Computed values

Formula & Symmetry & Theory & Result \\
\hline
Sr2Ru2NiIrAs4 & C222 & vdW-DF3-opt2 & DOS near E$_F$ (about ±0.2 eV) 0.599 states/eV per atom \\
Ca2CuO3 & Immm & HSEsol & lowest zone-center optical phonon frequency (negative if imaginary) 166.3 1/cm \\